Simulation summary

compound & case & functional & remark & result \\
\hline
reaction Cu(hfac)(vtms)* → Cu(vtms)* + hfac* on Al-terminated θ-CuAl2(001) precovered with 1.6 hfac per nm² & 1.83 nm² cell, hfac: hexafluoroacetylacetonate, vtms: vinyltrimethylsilane, SiC5H12 & optB88-vdW//rev-vdW-DF2 & the same calculation in rev-vdW-DF2 missed its lab check on clean surfaces' barriers; the surface itself rearranges; the layer rearranges into a higher form than its reference, and a lower one may exist & ETS − EIS, with the adsorbed reactant as initial state 0.99 eV \\
aqueous cleavage of the Ge-Si bond of GeH2-Si on an edge of a ten-atom cage cut from silicon and capped with H, as on a (100) face, with Si elsewhere (a cluster model of SiGe) by F⁻ & adduct-free direct alternative to the lowest reaction path identified, at 1 M etchant with 3 more explicit waters & ωB97M-V/SMD//B3LYP-D4 & this method missed its lab check; rough, as a constrained structure stands in for a saddle; ωB97M-V's barriers for Ge and SiGe are far above those from measured etch rates & overall free-energy barrier ΔG‡ (25 °C, largest climb from the reactants or any earlier minimum) 156.7 kJ/mol \\